DFT results

compound	functional	remark	result
ZnFe2O4(110) [Fd-3m]/HfO2(110) [Fm-3m]	r2SCAN+rVV10	-	work of separation W_sep 1.84 J/m^2; minimum atom–atom distance between film and substrate 1.89 Å; interface dipole barrier 0.44 eV
Li(110) on MoSi2(001) (molybdenum disilicide structure)	r2SCAN+rVV10	-	equilibrium interfacial distance d0 1.74 Å
Pmn21 Cu2ZnSiS4(010) on P-3m1 BaMg2Bi2(10-11)	r2SCAN+rVV10	-	work of separation W_sep 0.50 J/m^2; minimum atom–atom distance between film and substrate 2.62 Å; interface dipole barrier 0.46 eV
La3Sn7 contact to AlP(001)	r²SCAN	-	specific interfacial energy 0.24 J/m^2
TiC(100) [Fm-3m]/Zr9S2(001) [I4_1/amd]	r2SCAN+rVV10	-	work of separation W_sep 3.20 J/m^2; minimum atom–atom distance between film and substrate 2.17 Å; contact potential across the interface 1.01 eV
AuAl2 on InP(001)	r²SCAN	-	specific interfacial energy 0.70 J/m^2
P63/mmc WS2(0001) on Pnma GdScO3(110)	r2SCAN+rVV10 with HSE06 band edges	4f levels left out	hole barrier from WS2 into GdScO3 0.48 eV; electron barrier from GdScO3 into WS2 -4.30 eV
ThSiO4(100) [I4_1/amd]/CuGaS2(101) [I-42d]	r2SCAN+rVV10	-	work of separation W_sep 0.62 J/m^2; minimum atom–atom distance between film and substrate 1.88 Å; interface dipole barrier -0.89 eV
ScCu2Ga contact to H-terminated diamond(111)	r²SCAN	-	specific interfacial energy 0.46 J/m^2
Ag(110) [Fm-3m]/AlInP2(100) [P-4m2] [zincblende (110)]	r2SCAN+rVV10	this method failed a lab check: work of separation	work of separation W_sep 1.41 J/m^2
In contact to O-terminated diamond(111)	r2SCAN with HSE06 band edges	this method failed its lab check	n-SBH 4.15 eV; p-SBH 1.14 eV
junction between β-Al1.5In0.25Ga0.25O3 and β-(Al0.75Ga0.25)2O3 grown on β-(Al0.75Ga0.25)2O3(−201)	a dielectric-dependent hybrid + spin-orbit coupling	-	electron barrier from β-Al1.5In0.25Ga0.25O3 into β-(Al0.75Ga0.25)2O3 0.315 eV; calculated band gap of β-Al1.5In0.25Ga0.25O3 6.411 eV; calculated band gap of β-(Al0.75Ga0.25)2O3 7.043 eV
Hf5Al3N(10-10) [P6_3/mcm]/ZnGa2O4(110) [Fd-3m]	r2SCAN+rVV10	this method failed a lab check: work of separation	work of separation W_sep 2.87 J/m^2
YF3(010) [Pnma]/ZrSe3(001) [P2_1/m] heterostructure	r2SCAN+rVV10 with HSE06 band edges	-	hole barrier from YF3 into ZrSe3 -5.17 eV; electron barrier from ZrSe3 into YF3 4.20 eV
YB12 contact to AlN(10-10)	r²SCAN	-	specific interfacial energy 2.74 J/m^2
TiRh3 contact to c-BN(110)	r2SCAN with HSE06 band edges	this method failed its lab check	n-SBH 3.04 eV; p-SBH 2.74 eV
F-43m AlAs(110) on I-42d CdSiAs2(110), fit 3	r2SCAN+rVV10	-	ideal work of separation 0.88 J/m^2; d_min across the interface 2.41 Å; interface dipole potential step 0.11 eV
CuAl(001) [C2/m]/NiO(100) [Fm-3m]	r2SCAN+rVV10	-	minimum atom–atom distance between film and substrate 1.87 Å; interface dipole barrier 0.82 eV
CdCl2(0001) [R-3m]/CdO(100) [Fm-3m]	r2SCAN+rVV10	-	work of separation W_sep 0.35 J/m^2; minimum atom–atom distance between film and substrate 2.98 Å; interface dipole barrier -0.41 eV
Pm-3m PbTiO3(100) on I-42m Cu2CdSnS4(001)	r2SCAN+rVV10 with HSE06 band edges	-	hole barrier from PbTiO3 into Cu2CdSnS4 -0.59 eV; electron barrier from Cu2CdSnS4 into PbTiO3 1.04 eV
single-layer GaS on a Ru(0001) electrode	r2SCAN+rVV10	-	work of adhesion W_adh for rigid separation 1.291 J/m^2; monolayer–substrate separation 2.239 Å; contact work function 5.149 eV; VL shift on addition of the two-dimensional layer -0.695 eV
ZnSnP2(110) [I-42d]/CdSnP2(110) [I-42d] heterostructure	HSE06	not checked against measurements	hole barrier from ZnSnP2 into CdSnP2 0.02 eV; electron barrier from CdSnP2 into ZnSnP2 0.54 eV
Ta3B2(111) [P4/mbm]/BaCO3(100) [Pnma]	r2SCAN+rVV10	-	minimum atom–atom distance between film and substrate 2.04 Å; interface dipole barrier 1.35 eV
ScPt(110) [Pm-3m]/CuInO2(01-12) [R-3m]	r2SCAN+rVV10	-	minimum atom–atom distance between film and substrate 1.97 Å; interface dipole barrier -0.35 eV
Ibam Na3AgO2(110) on Fm-3m GeTe(100)	r2SCAN+rVV10 with HSE06 band edges	-	hole barrier from Na3AgO2 into GeTe -0.72 eV; electron barrier from GeTe into Na3AgO2 1.30 eV
NbN(10-10) [P-6m2]/BaZnF4(010) [Cmc2_1] Schottky contact	r2SCAN+rVV10 with HSE06 band edges	this method failed a lab check: a barrier's change between two metals on one substrate	n-SBH 2.69 eV; p-SBH 4.48 eV
FeNi(100) [P4/mmm]/RuSb2(110) [Pnnm]	r2SCAN+rVV10	-	minimum atom–atom distance between film and substrate 2.36 Å; interface dipole barrier 0.07 eV
ScTe(10-10) [P6_3/mmc]/HfZrO4(110) [P-1] [baddeleyite (110)]	r2SCAN+rVV10	this method failed a lab check: work of separation	work of separation W_sep 0.69 J/m^2
Fm-3m LuN(100) on F-43m ZnSe(110)	r2SCAN+rVV10	-	work of separation W_sep 0.61 J/m^2; minimum atom–atom distance between film and substrate 2.08 Å; interface dipole barrier -1.75 eV
P4/nmm SnO(001) on Fm-3m CdO(100)	r2SCAN+rVV10 with HSE06 band edges	-	hole barrier from SnO into CdO 0.89 eV; electron barrier from CdO into SnO 0.25 eV
Pd4Se(001) [P-42_1c]/SbI3(0001) [R-3]	r2SCAN+rVV10	this method failed a lab check: work of separation	work of separation W_sep 1.25 J/m^2
HfIr3(111) [Pm-3m]/Ta2O5(100) [C2/c]	r2SCAN+rVV10	-	minimum atom–atom distance between film and substrate 2.05 Å; interface dipole barrier -0.48 eV